DFT results

RPBE ΔSCF on r²SCAN+rVV10 geometries run on clean Mo(110) surface, surface Mo atom (bonded to 10 Mo, and to C of the adsorbate; level with the adsorbate-free surface's top heavy atom) beside intact adsorbed CO, coverage 0.89 per nm² finished: core-level Mo 3d5/2 binding energy (from the Fermi level, calibrated to one measured line) = 227.76 eV, core-level Mo 3d5/2 binding-energy shift (relative to the substrate's own line) = -0.13 eV